DFT results

Within DFT-PBE, ferroelectric sodium nitrite(110) (15.2 Å film) is found to have an electron affinity (EA) of 3.4 eV. Within PBE+D3(BJ), a sheet of VAsBr (P3m1) (2 layers) is found to have a net magnetic moment μ of 0.2 μ_B/atom. A (0001)-cut slab of elemental ruthenium (about 8 Å thick, with Co for the outermost Ru) was studied in DFT-PBEsol, where its density of states N(E) averaged over approximately EF ± 0.2 eV equals 1.359 states/eV per atom, its degree of spin polarisation around EF equals -31.59 % and its maximum local spin moment equals 1.742 μ_B. Within DFT-PBEsol, ordered Hf₀.₅Zr₀.₅S₂(100) (I4̄m2, no. 119) (5.1 Å film) is found to have an ionization potential of 6.3 eV. GaBNP(112̄0) (R3m, no. 160) (9.6 Å film) was studied in HSE06@PBE, where its calculated Eg (direct) equals 1.775 eV. The V(N) (q = 0) defect (site 1 of 3) in ordered Sc₀.₈In₀.₂N (R3̄m, no. 166) (30-atom cell, from the pure elements) was studied in DFT-PBE, where its ΔEf equals 3.4 eV. Within PBE+D3(BJ), the Hᵢ (q = 0) defect in trigonal elemental selenium (P3₁21, no. 152) (27-atom cell, from the pure elements) (remark: doubtful: it relaxed to a cell whose proportions differ from the given one's by over 8%) is found to have a ΔEf of 1.0 eV. Within DFT-PBE, hexagonal diamond elemental tin(101̄0) (P6₃/mmc, no. 194) (11.9 Å film, hydrogen-capped) is found to have a density of states N(E) averaged over approximately EF ± 0.2 eV of 0.017 states/eV per atom and a surface energy referenced to the bulk and molecular H₂ of 0.322 J/m^2. Within DFT-PBE, the V(N) (q = 0) defect in θ-tantalum(III) nitride (P6̄m2, no. 187) (36-atom cell) (remark: doubtful) is found to have a density of states N(E) averaged over approximately EF ± 0.4 eV of 0.161 states/eV per atom. Within SevenNet-l3i5 (machine-learned potential), the Se(S) defect (site 1 of 3) in NbWS₃Te (P3m1, no. 156) (1 in 12) (remark: doubtful: it includes the strain energy of another functional's geometry) is found to have a ΔE_sub of 0.1 eV. Within DFT-PBE, Na₃AgTa₂Sb₂O₁₂ (R3, no. 146) is found to have an atomic volume of 12 Å³ per atom. ordered AlP₀.₆As₀.₄(112̄0) (R3m, no. 160) (5.9 Å film) was studied in HSE03, where its ionization potential equals 5.8 eV. Within DFT (LDA), CoNi₂Si₆(112̄0) (P3̄m1, no. 164) (7.6 Å film) (remark: doubtful: it includes the strain energy of another functional's geometry) is found to have a specific surface energy of 1.8 J/m^2. Within HSE06@PBE, anatase-type zirconium(IV) oxide(110) (4.2 Å film) is found to have an ionization potential of 6.5 eV. Within PBEsol+D3(BJ), the V(As) (q = 0) defect in a sheet of boron monoarsenide (32-atom cell) is found to have an electron affinity (EA) of 4.8 eV. Within SCAN, the Ga(Si) defect in SrAlSi (P6̄m2, no. 187) (1 in 8) (remark: doubtful: it includes the strain energy of another functional's geometry) is found to have a ΔE_sub of -0.1 eV. Within DFT-PBE, WGeSi(110) (I4mm, no. 107) (11.5 Å film) is found to have a workfunction of 4.3 eV. A neutral Ga vacancy in AgGa2 (P4/mmm) (24-atom cell, Ga-rich) was studied in MACE-MPA-0 (machine-learned potential), where its ΔEf equals 0.5 eV. Within PET-OMat-S (machine-learned potential), Pd₂Zn(010) (Pnma, no. 62) (6.3 Å film) is found to have a specific surface energy of 1.3 J/m^2. Within DFT-PBEsol, a two-dimensional structure of AlB₃N₄ (remark: doubtful: the cell and its end members may not have kept one structure) is found to have a ΔE_mix vs. isostructural 2D BN and 2D AlN of 267.3 meV/atom. LiAsSe₂ (C2/m, no. 12) was studied in DFT-PBEsol, where its shortest interatomic contact equals 2.347 Å. HfZr₂N₃(100) (C2/m, no. 12) (20.6 Å film) was studied in DFT-PBE, where its workfunction equals 2.3 eV. orthorhombic platinum monosilicide(001) (Pnma, no. 62) (12.0 Å film) was studied in optB88-vdW (remark: doubtful: it includes the strain energy of another functional's geometry), where its specific surface energy equals 1.6 J/m^2. The Ga(As) (q = 0) defect (next to 4 Ga) in ordered In₀.₅Ga₀.₅As₀.₅P₀.₅ (Pmm2, no. 25) (24-atom cell) was studied in optB86b-vdW (remark: doubtful), where its net spin magnetisation per cell equals 0.343 μ_B and its maximum local spin moment equals 0.056 μ_B.